DFT results

crystal, space group, case, method, result, lab value
TaW6Mo, P2/m, -1% biaxial strain in the (001) plane, GGA-PBEsol, lattice constant a 2.715 Å; lattice constant b 4.432 Å; lattice constant c 10.48 Å; density 18.24 g/cm³; mean distance to the nearest neighbour 2.715 Å; shortest distance from Ta to its first shell of neighbours 2.715 Å, -
TiCu, P-6m2, at 10 GPa, GGA-PBEsol, lattice constant a 2.578 Å; lattice constant c 4.454 Å; density 7.216 g/cm³; mean distance to the nearest neighbour 2.578 Å; shortest distance from Cu to its first shell of neighbours 2.578 Å; longest distance from Cu to its first shell of neighbours 2.679 Å, TiCu (amorphous) at ambient pressure: density = 6.25 g/cm³